First-principles data

cesium lithium tantalum arsenide Cs4Li3TaAs4 (I-42m) by optB86b-vdW -> net spin moment 0.00 μB per atom
scandium vanadium oxide Sc2V3O6 (C2/m) by HSE06 hybrid DFT -> net spin moment 0.00 μB per atom
ZnBePN3 (Cc) by r2SCAN+rVV10 -> net spin moment 0.00 μB per atom
NaTi3W2N6 (R-3m) by r2SCAN meta-GGA -> net spin moment 0.00 μB per atom
cesium oxide Cs3O (P63/mcm) by r2SCAN+D3 -> net spin moment 0.00 μB per atom
tungsten germanide W5Ge (P4/nmm) by r2SCAN meta-GGA -> net spin moment 0.00 μB per atom
Ta3B4As (P-6m2) by r2SCAN meta-GGA -> net spin moment 0.00 μB per atom
Cs2SrSiO4 (Pca21) by r2SCAN meta-GGA -> net spin moment 0.00 μB per atom
gallium oxide Ga12O17 (P63mc) by r2SCAN meta-GGA -> net spin moment 0.00 μB per atom
HgZr(BO3)2 (R-3) by r2SCAN meta-GGA -> net spin moment 0.00 μB per atom
silver aluminum tin sulfide AgAlSnS4 (I-4) by HSE06 hybrid DFT -> net spin moment 0.00 μB per atom
Ru-Zr-Al compound Ru2ZrAl (Fm-3m) by HSE06 hybrid DFT -> net spin moment 0.00 μB per atom
K-Ni-Zn-Ga compound KNiZnGa4 (P4/mmm) by r2SCAN meta-GGA -> net spin moment 0.00 μB per atom
Ca2As2O7 (Fd-3m) by HSE06 hybrid DFT -> net spin moment 0.00 μB per atom
Nb6As2S7 (Cm) by r2SCAN meta-GGA -> net spin moment 0.00 μB per atom
nickel palladium fluoride NiPdF6 (R-3) by r2SCAN+U -> net spin moment 0.25 μB per atom [observed: saturation moment per atom 0.177 μB (LiSbF6 type, 4.2 K, magnetization vs 1/H)]
La-Pd-Sn compound LaPd2Sn (P2/m) by r2SCAN meta-GGA -> net spin moment 0.00 μB per atom
Zn3Sn2Ge5P6 (I-43m) by r2SCAN+rVV10 -> net spin moment 0.00 μB per atom
Sr-Mg-Rh compound Sr3Mg8Rh4 (Fm-3m) by r2SCAN meta-GGA -> net spin moment 0.00 μB per atom
ytterbium scandium zirconium sulfide YbSc2ZrS6 (C2/m) by r2SCAN+rVV10 (remark: the magnetic order is undecided) -> net spin moment 0.01 μB per atom
calcium titanium oxide Ca2TiO4 (P21/c) by r2SCAN meta-GGA -> net spin moment 0.00 μB per atom
Y-Sc-Be compound YScBe7 (R-3m) by r2SCAN meta-GGA -> net spin moment 0.00 μB per atom
Mo3ON (P-3m1) by r2SCAN meta-GGA -> net spin moment 0.00 μB per atom
NaLaTa2O7 (Cmc21) by r2SCAN meta-GGA -> net spin moment 0.00 μB per atom
In8CAs7S31F (P1) by r2SCAN+rVV10 -> net spin moment 0.00 μB per atom
sodium niobium oxide NaNbO3 (Fddd) by HSE06 hybrid DFT -> net spin moment 0.00 μB per atom
Y2MgNiO6 (P21/m) by r2SCAN+U -> net spin moment 0.00 μB per atom
Hf-Al compound HfAl (P4/mmm) by r2SCAN meta-GGA -> net spin moment 0.00 μB per atom
Ni3SnGe2 (P6/mmm) by r2SCAN meta-GGA -> net spin moment 0.00 μB per atom
rhenium gold aluminum silicide Re2Au5Al2Si2 (I4/mmm) by r2SCAN meta-GGA -> net spin moment 0.00 μB per atom
titanium cobalt germanide Ti47CoGe48 (Pm) by r2SCAN meta-GGA (remark: the magnetic order is undecided) -> net spin moment 0.02 μB per atom
iron beryllium silicide Fe10BeSi6 (P-31m) by r2SCAN meta-GGA -> net spin moment 1.04 μB per atom